First-principles data

HSE12 gives the (010) surface of Y2CoSi2 (C2/m) (6.1 Å film) an electronic DOS in a window of about ±0.2 eV centered on the Fermi energy of 0.370 states/eV per atom, a spin polarization P close to the Fermi level of -24.19 % and a highest spin moment of any atom of 1.953 μ_B.

HSE06 hybrid DFT gives the (10-10) surface of La3Rh2CuIn3 (P-62m) (19.5 Å film) a calculated Eg of 0.00 eV.

EAM (force field) gives the (100) surface of Pt4CuAl3 (Fmmm) (9.9 Å film) an E_surf of 1.87 J/m².

revM11 gives Ge substituting for O (4-fold site) in BaZrO3 (I4/mcm) (1 in 24) a calculated electronic gap between occupied and empty levels of 6.697 eV, a total magnetic moment per cell of 2 μ_B and a highest spin moment of any atom of 0.695 μ_B.

PBEsol+U gives the (010) surface plane of orthorhombic nickel metavanadate (Amm2, no. 38) (film thickness 10.7 Å) a highest spin moment of any atom of 1.701 μ_B.

r2SCANh+SOC gives a neutral Hg interstitial in Hg5ZnS6 (P3m1) (36-atom cell) a calculated widest gap in the density of states around EF of 0.642 eV and a calculated electronic gap between occupied and empty levels of 0.642 eV.

r2SCAN+rVV10 predicts that tetragonal AlZnCuNi (P4mm, no. 99) has a formation enthalpy of -0.33 eV atom⁻¹.

HSE06 hybrid DFT predicts that V_Se (q = 0) (5-fold site) in rhombohedral Sc3Y3MgSe8 (R-3m, no. 166) (30-site supercell) has an electronic DOS in a window of about ±0.4 eV centered on the Fermi energy of 0.262 states/eV per atom.

r2SCAN meta-GGA gives orthorhombic SnRu6Hf5 (Immm, no. 71) a cell length a of 4.555 Å, a lattice parameter b of 6.452 Å and a c of 13.69 Å.

mBEEF gives P_Ga (q = 0) (site 1 of 4) in monoclinic ordered Ga0.5Al0.5P (C2, no. 5) (32-site supercell) (remark: doubtful) a total magnetic moment per cell of 0.222 μ_B and a highest spin moment of any atom of 0.028 μ_B.

HISS gives the (001) surface plane of triclinic NaSO4 (P-1, no. 2) (film thickness 5.8 Å) a VBM depth below vacuum of 9.35 eV.

r2SCAN meta-GGA predicts that the (0001) surface plane of hexagonal Cu3Pd3Cr (P6_3/m, no. 176) (film thickness 11.0 Å) (remark: not the ground state) has an electronic DOS in a window of about ±0.2 eV centered on the Fermi energy of 0.650 states/eV per atom, a spin polarization P close to the Fermi level of 59.85 % and a highest spin moment of any atom of 3.690 μ_B.

HSE06 hybrid DFT predicts that v_V (q = 0) (8-fold site) in orthorhombic IrMo5V6 (Immm, no. 71) (24-site supercell) has an electronic DOS in a window of about ±0.4 eV centered on the Fermi energy of 0.536 states/eV per atom.

r2SCAN meta-GGA predicts that As_Si (site 2 of 5) in hexagonal GeSi5 (P-6m2, no. 187) (on 1 of 40 sublattice sites) has a cell length a of 3.866 Å, a c of 19.10 Å, an average distance from the dopant site to its 4 nearest neighbors of 2.461 Å and a relative variation of the volume per atom of 0.310 %.

r2SCAN meta-GGA predicts that F substituting for C in rock-salt TiC (Fm-3m) (1 in 27) has a cell length a of 4.335 Å, an average distance from the dopant site to its 6 nearest neighbors of 2.298 Å and a relative variation of the volume per atom of 0.500 %.

r2SCAN meta-GGA gives the (101) surface plane of tetragonal ZnZr2Mg2 (I4/mmm, no. 139) (film thickness 9.3 Å) a mean nearest-neighbour distance of 2.907 Å, a height difference between the highest and lowest nuclei in the film of 8.165 Å and a closest atom–atom distance of 2.791 Å.